When Ga2S (hexagonal) is measured, the density is 4.2 g/cm³. HSE06+D3 predicts that digallium monosulfide (space group P-3m1) has a density of 5.35 g/cm³ and an energy above competing phases of 226 meV/atom.
r²SCAN gives Fe4GeSe6 (space group P-4m2) a density of 4.93 g/cm³, an energy above competing phases of 36 meV/atom and a cohesive energy of 3.79 eV/atom.